compound; symmetry; system; functional; remark; result
ZrSnPtS6 (zirconium tin platinum sulfide); No. 156; -; r²SCAN+rVV10; without LO-TO splitting; highest optical phonon frequency at Γ 367 cm-1
intermetallic Mg3Sc3Rh2; No. 189; -; DFT (PBEsol); -; K_0 83 GPa
NaRb2TlF6 (sodium rubidium thallium fluoride); No. 148; -; r²SCAN+rVV10; -; mean atomic volume 16.6 Å³/atom
Si3Ge2Sn; No. 156; uniaxial strain ∥ [0001]: -0.8%; DFT (PBEsol); -; "density of states N(E) averaged over approximately E_F ± 0.2 eV 0.099 states/eV per atom; strain energy 0.686 meV per atom; applied uniaxial stress (σ > 0 for tension) -1.131 GPa"
Cu2InAlS3Se; No. 1; -; DFT (PBEsol); -; calculated minimum direct band gap 0.622 eV
Be2Zn2STe3; P-4m2; -; DFT (PBEsol); -; mean atomic volume 22.7 Å³/atom
Cs4BaSr3Bi4; I-42m; -; HSE06 hybrid DFT; without LO-TO splitting; highest optical phonon frequency at Γ 132 cm-1
Zn3Si; P63/mmc; on the lattice of Cu3Si; HSE12s; -; density of states N(E) averaged over approximately E_F ± 0.2 eV 0.276 states/eV per atom
Al2BP2As; No. 156; -; mBJ; -; hole effective mass (harmonic mean over directions) 0.338 m_e
intermetallic PdIn; No. 221; uniaxial strain ∥ [110]: -1.6%; DFT-LDA; -; mean atomic volume 16.8 Å³/atom
Cd3STe2; No. 36; -; HSE06 hybrid DFT; -; calculated energy gap 1.71 eV
SrRuCdH6; R3m; -; PET-OMat-S+D3(BJ) (machine-learned potential); -; E_form -0.32 eV atom⁻¹